Simulation summary

Rb2Cu2ThS4 in C2/m, neutral Cu vacancy / DFT-r2SCAN / change of the net moment by a vacancy: 0.02 μB
monoclinic Ag8Cd4FeS4Se12Sn3 in Cm / r2SCAN+rVV10 / volume: 26.0 Å³ per atom
Nb3WMo6 in P21/m, (010) surface / DFT-r2SCAN / work function: 4.49 eV
monoclinic CsDyO8W2 in C2/c / DFT-HSE06 (remark: 4f levels left out) / calculated band gap: 4.91 eV
thiospinel Co2S4Zn, neutral Zn vacancy (V(Zn)), zinc-rich environment / DFT-r2SCAN / formation energy: 3.06 eV
LaSnO in P4/nmm, (101) surface / DFT-r2SCAN / work function: 3.25 eV
tetragonal BiFSe2Sr in P4/nmm / HSE06+D3 / magnetic moment: 0.00 μB per atom
Mn4Ta2O9 in P-3c1 / r2SCAN+U / free energy of adsorbed OH: 0.83 eV / overpotential of oxygen evolution: 0.52 V / free energy of the step from OH to O: 1.75 eV / distance from 1.6 eV of the free energy of the step from OH to O: 0.15 eV
M′-type O4SmTa / DFT-HSE06 (remark: 4f levels left out) / calculated least direct gap: 6.04 eV; vs measured: O4SmTa (C2/c): optical gap = 3.68 eV (diffuse reflectance)
tetragonal AgIr17Mg36 in P4/mmm, temperature: 300 / self-consistent phonons (a learned potential corrected by r2SCAN, on DFT's structure as the potential relaxed it when warm) / lowest static frequency in the superlattice at 300 K by SCPH in a potential corrected to r2SCAN: 20 cm⁻¹ / static frequency of the softest mode that doubles the cell at 300 K by SCPH in a potential corrected to r2SCAN: 20 cm⁻¹ / static frequency of the lowest optical mode at Γ at 300 K by SCPH in a potential corrected to r2SCAN: 20 cm⁻¹ / anharmonicity σ, with zero-point motion, at 300 K by SCPH in a potential corrected to r2SCAN: 0.19 / volume at 300 K by SCPH in a potential corrected to r2SCAN: 16.89 Å³ per atom / vibrational free energy at 300 K by SCPH in a potential corrected to r2SCAN: -6.6 meV per atom
tetragonal Sc5Se4Si in I4/m / r2SCAN+rVV10 / elongation of the equilibrium shape: 1 / flatness of the equilibrium shape: 1 / mean surface energy of the equilibrium shape: 0.804 J/m² / formation energy of a 5 nm particle: -1.548 eV per atom / sphericity of the equilibrium shape: 0.84
monoclinic BiO9Ta3 in P21/m / DFT-HSE06 / calculated band gap: 4.28 eV
tetragonal BaCd23Mg8Se32 in P-42m / HSEsol / volume: 27.9 Å³ per atom
orthorhombic Ag2CdS4Si in Pmn21, (0 1 0) surface plane / band alignment in G0W0 (on r2SCAN's bands) / ionisation energy by G0W0 at the most stable face: 6.53 eV / electron affinity by G0W0: 4.17 eV
Ti4Fe2O in Fd-3m / DFT-HSE06 / largest atomic moment: 2.74 μB / magnetisation: 0.17 T
orthorhombic HfOTi2 in Cmmm / DFT-r2SCAN / bulk modulus: 161 GPa
LaGd2Ni9 in R-3m / r2SCAN, from the Fermi surface / mean plasma frequency: 2.50 eV
orthorhombic Ga5Sc2Zn in Pbam / DFT-r2SCAN / formation energy: -0.52 eV per atom
tetragonal O5SiV2 in I41/amd / DFT-r2SCAN / largest atomic moment: 1.43 μB / magnetisation: 0.00 T / lead of parallel spins over the best other order: -73 meV per magnetic atom
monoclinic HfS5SeZr in Pm / DD-r2SCANH with spin-orbit coupling / excess of the least direct gap over the band gap by DD-r2SCANH: 0.10 eV
Sc3C4 in P4/mnc, interstitial Cl / DFT-r2SCAN / change of the cell's net moment with one Cl atom added: 0.00 μB
GaAl4Sb5 in Imm2 / r2SCAN+rVV10 / density: 4.50 g/cm³ / energy above competing phases: 1 meV/atom / cohesive energy: 3.43 eV/atom
TbRh2Sn in I4/mmm / DFT-r2SCAN (remark: 4f moments left out) / magnetic moment: 0.00 μB per atom
BaLa4Ag5 in P4/mmm, (001) surface / DFT-r2SCAN / work function: 2.06 eV
PtAgBi2 in P-3m1 / DFT-r2SCAN / formation energy: -0.15 eV per atom
trigonal AlCo3Mn2 in P-3m1 / DFT-r2SCAN / density: 7.63 g/cm³ / energy above competing phases: 33 meV/atom / cohesive energy: 4.31 eV/atom / states at Fermi level: 0.52 per eV per atom
monoclinic Pd2SbSr2 in C2/c / r2SCAN+rVV10 / formation energy: -0.86 eV per atom
gamma-Li3PS4, (1 1 0) surface plane / r2SCAN+rVV10 / semilocal electron affinity: 2.89 eV / semilocal ionisation energy: 6.00 eV
tetragonal BeCdP4Si2 in I-4, (1 0 2) surface plane / DFT-r2SCAN / surface energy: 0.94 J/m²
rhombohedral Ba6Nb4O18Sn in R-3m / DFT-HSE06 / calculated band gap: 4.77 eV
orthorhombic Hf3N4Sc2 in Immm / DFT-r2SCAN / magnetic moment: 0.00 μB per atom
SrBiVO5 in P-1 / r2SCAN+rVV10 / formation energy: -2.57 eV per atom